Simulation summary

LiHS (I222)
functional: r2SCAN
E_form: -0.85 eV/atom
expt.: LiHS (phase not stated): formation enthalpy -60.1 kcal/mol (298 K)

MgSnN2 (P4/mmm)
functional: r2SCAN
E_form: -0.31 eV/atom

BeGeF4 (P21/m, No. 11)
functional: HSE06+D3
E_form: -2.70 eV/atom

BiScSe3 (Pnma, No. 62)
functional: PBE
E_form: -0.97 eV/atom